Formula & Space group & System & Theory & Remark & Result \\
\hline
CsPbSnBr₅ & Fmmm, #69 & - & PBE & - & E_f -1.21 eV/atom \\
MgAgZn₂ & Fm-3m, #225 & at 8 GPa & PBEsol & - & DOS within ~0.2 eV of EF 0.212 states/eV per atom; average electron speed at the Fermi level 12.93 10⁵ m/s \\
GeSi₃O₈ & P3, #143 & [0001] axis strained uniaxially by -1.6% & PBEsol & - & calculated electronic band gap 4.70 eV \\
PtNi3SiGe3 & Pm & - & r²SCAN & - & DOS within ~0.2 eV of EF 0.291 states/eV per atom \\
Mo2SeTe3 & P3m1 & +2% uniaxial strain along [0001] & rVV10 & - & lowest ω_opt(Γ) (< 0 if imaginary) 19.74 1/cm \\
In₂AlN₂As & Pm, #6 & +0.8% isotropic strain within the (010) plane & r²SCAN & - & DOS within ~0.4 eV of EF 0.109 states/eV per atom \\
Ca₂AuSbS₄ & Pmmm, #47 & at 1.5 GPa & PBEsol & - & unit-cell parameter a 3.933 Å; b-axis length 5.446 Å; lattice parameter c 7.816 Å; ρ_calc 5.229 g/cc; nearest-neighbor distance averaged over all atoms 2.719 Å; mean bond length between the Ca site and its 6 nearest neighbours 2.757 Å \\
Ga3AlP4 & Cm & +1% biaxial strain in the (010) plane & HSE06@PBE & - & calculated electronic band gap 2.21 eV \\
GeHf2O6 & C222 & - & HSE06 & - & calculated electronic band gap 5.96 eV \\
TiMoSSe₃ & P3m1, #156 & lattice fixed to that of WMoSSe₃ & PBE+D3(BJ) & - & nearest-neighbor distance averaged over all atoms 2.483 Å; mean bond length between the Ti site and its 6 nearest neighbours 2.518 Å \\
wurtzite GaSb & P6₃mc, #186 & at 3 GPa & PET-MAD-S 1.6 (machine-learned potential) & - & mean atomic volume 27.4 Å^3/atom \\
hieratite (K₂SiF₆) & - & - & PBEsol & - & ε(0) 5.7 \\
Ga₃P₂As & F222, #22 & - & PBEsol & - & calculated electronic band gap 1.18 eV \\
Na₂SnMoO₆ & R-3, #148 & - & HSE06@PBE & - & calculated electronic band gap 4.19 eV \\
NiRu & Pm-3m, #221 & at 1.5 GPa & PBEsol & - & DOS within ~0.2 eV of EF 1.133 states/eV per atom; average electron speed at the Fermi level 4.232 10⁵ m/s \\
TiWN & P31m, #157 & - & PET-MAD-S 1.6 (machine-learned potential) & - & lowest ω_opt(Γ) (< 0 if imaginary) 98.49 1/cm \\
K₄PCl & P-6m2, #187 & - & PET-MAD-S 1.6 (machine-learned potential) & without LO-TO splitting & ω_max(Γ) 204 1/cm \\
CdHg₄S₅ & R3m, #160 & -0.8% isotropic strain within the (0001) plane & PBEsol & - & mean atomic volume 25.0 Å^3/atom \\
HfSiO₄ & F-43m, #216 & -2.4% isotropic strain within the (001) plane & HSE06@PBE & - & calculated smallest valence-to-conduction band gap at the same k-point 6.322 eV \\
NbV₃O₈ & Cmmm, #65 & - & PBEsol & - & DOS within ~0.4 eV of EF 0.444 states/eV per atom; spin polarisation of the electronic states near the Fermi level 81.10 %; highest spin moment of any atom 1.316 Bohr magnetons \\
Hf₂Zr₃O₁₀ & R-3m, #166 & - & PBE & - & mean atomic volume 11.1 Å^3/atom \\
CoSbS & P2₁3, #198 & -1.6% isotropic strain within the (001) plane & PBEsol & - & strain energy per atom 8.795 meV atom⁻¹; average of the two in-plane principal stresses (tension taken as positive) -5.614 GPa \\
WMoO₆ & P2₁/m, #11 & [001] axis strained uniaxially by +3% & MACE-MPA-0 (machine-learned potential) & - & strain energy per atom 5.511 meV atom⁻¹; uniaxial stress σ (positive in tension) 4.019 GPa \\
PbZnS₂ & P3m1, #156 & - & PBEsol & - & E_f -0.51 eV/atom \\
Ga₂SeS & P3m1, #156 & - & PBE+D3(BJ) & - & ρ_calc 4.496 g/cc; nearest-neighbor distance averaged over all atoms 2.419 Å; unit-cell parameter a 3.696 Å; mean bond length between the Ga site and its 4 nearest neighbours 2.429 Å \\
Y₂Fe₁₂P₇ & P-3, #147 & - & PBE & - & highest spin moment of any atom 0.890 Bohr magnetons \\
chalcopyrite BeSiN₂ & I-42d, #122 & [001] axis strained uniaxially by +1.6% & mBJ & doubtful & hole eff. mass (directional harmonic avg.) 0.771 mₑ \\
InB₃P₄ & P-43m, #215 & - & GFN1-xTB (tight binding) & - & mean atomic volume 15.6 Å^3/atom \\
β-K2SO4-type Ba₂SiO₄ & - & -0.75% isotropic strain within the (010) plane & PBEsol & - & longest center-to-vertex distance in the Ba coordination polyhedron 2.810 Å; strain along the (010) plane normal 0.653 % \\
Al₂AsSb & P-4m2, #115 & - & PBEsol & - & electron band mass 0.13 mₑ \\
ScY6Li & P-6m2 & - & PET-MAD-S 1.6 (machine-learned potential) & - & elastic stiffness coefficient c44 11.73 GPa \\
Pb₂Cd₂SeTe₃ & Pmmm, #47 & - & PBE & - & mean atomic volume 31.0 Å^3/atom \\